crystal  symmetry  case  method  result
hexagonal LaLi₃Mn₂  P6/mmm, hexagonal  -  DFT-PBEsol  total magnetic moment per atom 0.00 μB/atom
trigonal ordered In₀.₅Ga₀.₅P₀.₅Sb₀.₅  P3m1, trigonal  -  DFT-PBEsol  N(E) within ~0.2 eV of EF 0.163 states/eV per atom; Fermi-surface average of vF 3.367 10⁵ m/s
rhombohedral ordered Ge₀.₇₅Si₀.₂₅  R-3m, rhombohedral  +0.5% biaxial strain in the (0001) plane  Tersoff (force field)  lowest Γ-point phonon frequency excluding acoustic modes (imaginary reported as negative) 75.70 cm⁻¹
rhombohedral ordered In₀.₅Ga₀.₅AlS₃  R3, rhombohedral  -  DFT-PBE  volume per atom 19.1 Å³/atom